First-principles data

Within PBE+D3, CuZnS2 (Pmc2_1) (-2.25% uniaxial strain along [100]) is found to have a near-Fermi-level density of states (DOS, window half-width ≈ 0.2 eV) of 0.629 states/eV per atom. Ag2CuAl2 (R3m) was studied in PBE, where its near-Fermi-level density of states (DOS, window half-width ≈ 0.2 eV) equals 0.228 states/eV per atom. Within r²SCAN, AlVTe4 (P-6m2) is found to have a near-Fermi-level density of states (DOS, window half-width ≈ 0.2 eV) of 0.417 states/eV per atom, a near-EF spin polarization of 10.71 % and a max. atomic spin moment ms of 1.326 μ_B. BiVN2F2 (Cmmm) was studied in revTPSS, where its near-Fermi-level density of states (DOS, window half-width ≈ 0.2 eV) equals 0.262 states/eV per atom, its near-EF spin polarization equals -3.10 % and its max. atomic spin moment ms equals 1.163 μ_B.